Sr-doped m-ZrO2 (P21/c, 6.25% cation substitution, charge-compensating vacancies at 3.12% of O sites, dopants sequentially filling neighboring cation planes normal to the polar-phase b axis), fully relaxed Zr30Sr2O62 supercell / PBEsol (remark: not checked against measurements) / calculated band gap (counting any defect levels) 3.56 eV
OH-terminated SiO2(101) (α-cristobalite, single silanols, 4.9 OH nm⁻²), etch step (*O)3Hf(OH) + HF(g) + H2O(g) → (*O)3HfF + H2O(g) + H2O(g) (HF replacing OH, with H2O as the proton's relay; Hf in place of the reacting Si atom), supercell cross-section 1.63 nm² / transition-state theory on r²SCAN+rVV10 (remark: this method missed its lab check on barriers; a barrierless path may exist; the products lie above the transition state; the saddle may be that of another motion) / log10 of the rate constant of crossing the barrier in s⁻¹ (from an intermediate, 25 °C) 1.5 / log10 of the rate constant of crossing the barrier in s⁻¹ (from an intermediate, 250 °C) 6.8 / log10 of the rate constant of crossing the barrier in s⁻¹ (from an intermediate, 600 °C) 9.6
otherwise chlorine-terminated Si(001) 2x1 surface with rebonded SB-type steps, reaction Cl* + H* → HCl(g) (recombinative desorption) at two neighbouring rebonded atoms at a step's foot (Si-Cl and Ge-H), periodic surface cell, 4.73 nm² / r²SCAN+rVV10 (remark: the saddle may be that of another motion) / R(Cl-H) in the transition-state geometry, new bond 1.29 angstrom / TS bond length of the Ge–H bond that is cleaved 3.67 angstrom / TS bond length of the Si–Cl bond that is cleaved 2.55 angstrom / lower bound on the imaginary vibrational wavenumber of the transition state 247 cm⁻¹
cleavage of the Si–O bond by the oxygen atom of NH2OH in a SiF3-OSi(OH)3 cluster representing SiO2 in water, microsolvated by 3 extra waters, 1 mol/L etchant, associative route / ωB97M-V/C-PCM//B3LYP-D4 (remark: this method missed its lab check; the change with temperature is unreliable; a lower path may exist) / log10 of the Eyring rate constant per bond (s⁻¹) at 80 °C and 1 M etchant 6.3